Calculated properties

Task: estimate the LDA result for Zn2BeMgS4 (space group R3m, #160).
Answer: formation enthalpy -1.1 eV atom⁻¹

Task: estimate the PBEsol result for Fr2Ag3Au3S4 (space group P-1).
Answer: formation enthalpy -0.4 eV atom⁻¹

Task: estimate the PET-OMat-S (machine-learned potential) result for BaCaSn (space group P4/nmm).
Answer: formation enthalpy -0.7 eV atom⁻¹

Task: estimate the r2SCAN+SOC result for CaInAuAl (space group Cmc21).
Answer: formation enthalpy -0.6 eV atom⁻¹

Q: What does LDA give for Ga4LuN5 (space group I4/m, #87) (remark: doubtful: it includes the strain energy of another functional's geometry)?
A: The formation enthalpy is -0.7 eV atom⁻¹.

Q: What does SCAN give for NbNaTe2 (space group P-6m2, #187)?
A: The formation enthalpy is -0.7 eV atom⁻¹.

Q: What does PET-OMat-S (machine-learned potential) give for NiCuMo2Ti8 (space group I4/mmm, #139)?
A: The formation enthalpy is -0.1 eV atom⁻¹.

Q: What does rVV10 give for Zn3Cd3Te5Se (space group Cm, #8)?
A: The formation enthalpy is -0.3 eV atom⁻¹.

Q: What does LDA give for HfZr3CN3 (space group Amm2, #38) (remark: doubtful: it includes the strain energy of another functional's geometry)?
A: The formation enthalpy is -1.9 eV atom⁻¹.

Q: What does RPA@r2SCAN give for Bi2YNaO6 (space group R3, #146)?
A: The formation enthalpy is -1.9 eV atom⁻¹.

Task: estimate the LDA+SOC result for ZrTiMo2Si4 (space group Pm) (remark: doubtful: it includes the strain energy of another functional's geometry).
Answer: formation enthalpy -0.6 eV atom⁻¹

Task: estimate the mBEEF result for AgIrHfSc (space group F-43m, #216).
Answer: formation enthalpy -0.6 eV atom⁻¹

Task: estimate the PET-OMAD-S (machine-learned potential) result for GaZr4SiC2 (space group P-6m2, #187).
Answer: formation enthalpy -0.8 eV atom⁻¹

Task: estimate the PBEsol result for VWN (space group C2/m, #12).
Answer: formation enthalpy -0.6 eV atom⁻¹

Q: What does PBEsol give for BaB2C2 (space group I4/mcm, #140)?
A: The formation enthalpy is -0.2 eV atom⁻¹.

Q: What does r²SCAN give for Pb3Ge2Si (space group P3m1, #156)?
A: The formation enthalpy is 0.3 eV atom⁻¹.

Task: estimate the HSE06 result for BiBa4Sb3O10 (space group P1, #1).
Answer: formation enthalpy -2.0 eV atom⁻¹

Task: estimate the mBEEF result for WNb2TiN4 (space group Pmm2, #25).
Answer: formation enthalpy -1.0 eV atom⁻¹

Q: What does OFR2 give for Tl3TeBr (space group C2/m, #12) (remark: doubtful: it includes the strain energy of another functional's geometry)?
A: The formation enthalpy is -0.5 eV atom⁻¹.

Task: estimate the AM05 result for Ga3Ni3Co3ZrHf2 (space group Imm2, #44) (remark: doubtful: it includes the strain energy of another functional's geometry).
Answer: formation enthalpy -0.5 eV atom⁻¹

Q: What does LDA give for Ti2VSi2 (space group P4/mbm)?
A: The formation enthalpy is -0.8 eV atom⁻¹.

Task: estimate the r2SCAN+D3(BJ)-ATM result for Cs2SeF2Br2Cl2 (space group Fmmm, #69).
Answer: formation enthalpy -1.7 eV atom⁻¹

Task: estimate the r²SCAN result for Cu5S4Te (space group R3m).
Answer: formation enthalpy -0.2 eV atom⁻¹

Task: estimate the PET-OMat-S (machine-learned potential) result for In4BPAs4 (space group Imm2, #44).
Answer: formation enthalpy 0.0 eV atom⁻¹

Task: estimate the r2SCAN+SOC result for Y3PdAg2 (space group P-3m1).
Answer: formation enthalpy -0.5 eV atom⁻¹

Q: What does LAK give for Bi2ScO4Br (space group P4/mmm, #123) (remark: doubtful: it includes the strain energy of another functional's geometry)?
A: The formation enthalpy is -2.1 eV atom⁻¹.

Q: What does LDA give for CaIn2O4 (space group Fd-3m) (remark: doubtful: it includes the strain energy of another functional's geometry)?
A: The formation enthalpy is -2.3 eV atom⁻¹.

Q: What does PBEsol give for AgNi2V (space group P4/mmm, #123)?
A: The formation enthalpy is 0.0 eV atom⁻¹.

Q: What does HSE06 give for AuBPAs (space group Pmm2) (remark: doubtful: it includes the strain energy of another functional's geometry)?
A: The formation enthalpy is 0.0 eV atom⁻¹.

Q: What does optB88-vdW give for Zn3Hg3Mg2Te8 (space group P3m1, #156) (remark: doubtful: it includes the strain energy of another functional's geometry)?
A: The formation enthalpy is -0.4 eV atom⁻¹.

Task: estimate the r2SCAN+rVV10 result for Au3Ta (space group P4/mmm, #123).
Answer: formation enthalpy -0.1 eV atom⁻¹

Q: What does PET-OMAD-S+D3(BJ) (machine-learned potential) give for GaInRb2H4 (space group Amm2, #38)?
A: The formation enthalpy is -0.2 eV atom⁻¹.